DFT results

paramontroseite VO2 in Pnma, +3.6% shear strain between [001] and [100] by HISS => net magnetic moment μ 0.33 μB per atom
In2AlGaSe6 in P1, under an applied pressure of 8 GPa by r2SCAN (remark: without LO-TO splitting) => top zone-centre optical mode 439 cm-1
CaCu2Sn in R-3m by LDA (remark: doubtful: it includes the strain energy of another functional's geometry) => ΔEf -0.25 eV per atom
HfMo3N4 in I4/mmm by MACE-MPA-0 (machine-learned potential) => volume per atom 10.8 Å3/atom